Calculated properties

formula, symmetry, case, functional, remark, result
c-BN, -, "complex formed by a H interstitial defect and a N vacancy, charge +1, spin 1/2, about C3v symmetry, nucleus: B with 4 N at 1.55 to 1.59 Å, 4.3 Å from the atom with the most spin, mean of 3 alike", r2SCAN on HSE06 geometries, in a test radical the isotropic part was over 25% off the all-electron value, isotropic ¹¹B hyperfine coupling constant 7.74 MHz; dipolar hyperfine coupling T of ¹¹B (A∥ = a_iso + 2T) 0.97 MHz
diamond (C), -, "complex formed by a substitutional B impurity and a substitutional Al impurity, charge -1, spin 1/2, about C3v symmetry, nucleus: B with 3 C at 1.54 Å and 1 Al at 1.86 Å, part of the defect and with the most spin", PBEsol on HSE06 geometries, -, isotropic ¹¹B hyperfine coupling constant 21.7 MHz; dipolar hyperfine coupling T of ¹¹B (A∥ = a_iso + 2T) 38.7 MHz; CQ(¹¹B) 1.08 MHz; local spin population from Voronoi analysis 0.421 electrons
HfSiO4, I41/amd, "B on Si's site next to Ti on Hf's site, charge 0, spin 1/2, about Cs symmetry, nucleus: B with 3 O at 1.40 Å, part of the defect, 2.27 Å from the atom with the most spin", DFT-HSE06, "a lower, rearranged state exists; in a test radical the isotropic part was over 25% off the all-electron value", isotropic ¹¹B hyperfine coupling constant -0.34 MHz; dipolar hyperfine coupling T of ¹¹B (A∥ = a_iso + 2T) 1.61 MHz
4H-SiC, -, "complex formed by Ge substituting for Si and B substituting for C, 4H polytype, charge +1, spin 1, on the hexagonal site of Si and the quasi-cubic site of C, about C1 symmetry, nucleus: B with 3 Si at 1.93 to 2.00 Å and 1 Ge at 2.04 Å, part of the defect and with the most spin", DFT-HSE06, the ground state is unsure; in a test radical the isotropic part was over 25% off the all-electron value, isotropic ¹¹B hyperfine coupling constant 7.79 MHz; dipolar hyperfine coupling T of ¹¹B (A∥ = a_iso + 2T) -10.2 MHz
Si2N2O, "Cmc2_1, No. 36", "complex formed by O on the N site and B substituting for Si, charge -1, spin 1/2, about C1 symmetry, nucleus: B with 1 O at 1.44 Å, 2 N at 1.54 Å and 1 Si at 2.27 Å, part of the defect and with the most spin", DFT-HSE06, this charge is never the stable one; in a test radical the isotropic part was over 25% off the all-electron value, isotropic ¹¹B hyperfine coupling constant 127 MHz; dipolar hyperfine coupling T of ¹¹B (A∥ = a_iso + 2T) 33.5 MHz
α-GaN, -, "complex formed by Mn substituting for Ga and B substituting for Ga, charge +1, spin 3/2, about C1 symmetry, nucleus: B with 4 N at 1.65 to 1.67 Å, part of the defect, 3.15 Å from the atom with the most spin", r2SCAN on HSE06 geometries, in a test radical the isotropic part was over 25% off the all-electron value, isotropic ¹¹B hyperfine coupling constant 6.12 MHz; dipolar hyperfine coupling T of ¹¹B (A∥ = a_iso + 2T) 1.03 MHz
w-AlN, -, "complex formed by a N vacancy and B substituting for Al, charge 0, spin 1/2, about Cs symmetry, nucleus: B with 3 N at 1.60 to 1.62 Å, part of the defect and with the most spin", r2SCAN on HSE06 geometries, in a test radical the isotropic part was over 25% off the all-electron value, isotropic ¹¹B hyperfine coupling constant 249 MHz; dipolar hyperfine coupling T of ¹¹B (A∥ = a_iso + 2T) 32.1 MHz